We ran SevenNet-0 (machine-learned potential) on tetragonal LiSr2AuO4 [P4/mmm] ((001) plane strained biaxially by -2%) and found that its strain energy E_s is 9.534 meV/atom and its average in-plane normal stress (+ tensile, − compressive) is -5.524 GPa.
When tetragonal Mg3LiHg2 [P4/mmm] is calculated with OFR2, the volume is 19.6 Å3/atom.
We ran PBEsol+D3(BJ) on trigonal carborundum [P3m1] (uniaxial strain ε = +2% along [1-100]) and found that its CBM effective mass is 0.35 m0. Experiment gives unstrained SiC (α, wurtzite, P63mc) an electron mass of 0.6 m_e.
When monoclinic Pb3Sn2HgS6 [C2/m] is calculated with HSE, the calculated minimum direct energy gap is 0.679 eV.
When Mg4HfTiO8 [P-1] is calculated with r²SCAN, the enthalpy of formation is -3.21 eV/atom.
When SrK6F8 [R-3] is calculated with HSEsol, the calculated energy band gap is 7.41 eV.
When monoclinic PtNb2S6 [C2/m] (at p = 2 GPa) is calculated with GFN1-xTB (tight binding) (remark: doubtful: it relaxed to a cell whose proportions differ from the given one's by over 8%), the calculated energy band gap is 0.00 eV.
We ran GW (G₀W₀@HSE06) on rhombohedral Ga3AlN3P [R3m] ((0001) biaxial strain, ε_∥ = -1.5%, ε_⊥ = 0) and found that its calculated minimum direct energy gap is 1.273 eV.
We ran r²SCAN-L on tetragonal Ta3B2 [P4/mbm] (uniaxial strain ε = +1% along [100]) and found that its N(E) within ~0.2 eV of E_F is 0.257 states/eV per atom.
We ran SevenNet-l3i5 (machine-learned potential) on orthorhombic NiRu3Co2 [Amm2] and found that its shear modulus (VRH average) is 73.41 GPa, its Young's modulus (Voigt–Reuss–Hill average) is 199.5 GPa, its isotropic Poisson ratio (VRH) is 0.359, its polycrystalline longitudinal elastic wave velocity v_l is 5.628 km s⁻¹, its polycrystalline transverse sound velocity is 2.639 km s⁻¹ and its θ_D from elastic constants is 380.1 K.
When hexagonal Co3Pt [P-6m2] is calculated with BEEF-vdW, the N(E) within ~0.2 eV of E_F is 0.992 states/eV per atom, the average band velocity magnitude at E_F is 3.162 10⁵ m/s, the electron spin polarization in an energy window around E_F is -67.33 % and the max. atomic spin moment m_s is 1.808 Bohr magnetons.
We ran GGA-PBEsol on Cu5Co7 [P3m1] (on the lattice of Rh5Co7) and found that its N(E) within ~0.4 eV of E_F is 0.946 states/eV per atom, its electron spin polarization in an energy window around E_F is -60.70 % and its max. atomic spin moment m_s is 1.701 Bohr magnetons.
When tetragonal Ti2ZnGa [P4/mmm] ((001) plane strained biaxially by +3.6%) is calculated with WC, the calculated energy band gap is 0.00 eV.
We ran HSE03 on orthorhombic Co5Ni6Al [Immm] and found that its calculated energy band gap is 0.00 eV.
We ran GGA-PBEsol on V5Al2C3 [R-3m] (+4.5% shear strain between [1-100] and [11-20]) and found that its calculated energy band gap is 0.00 eV.
We ran SevenNet-l3i5 (machine-learned potential) on rhombohedral ordered Hg0.2Zn0.8S0.4Se0.6 [R3m] ((10-10) plane strained biaxially by -1.6%) and found that its strain energy E_s is 3.431 meV/atom and its average in-plane normal stress (+ tensile, − compressive) is -1.471 GPa.